Calculated properties

vdW-DF3-opt2 run on Al12 Hf4 Sc1 Zr3 [P1, triclinic] (remark: doubtful: it includes the strain energy of another functional's geometry) finished: energy of mixing from HfZrAl3 and HfScAl3 in the C2 structure = 3.383 meV/atom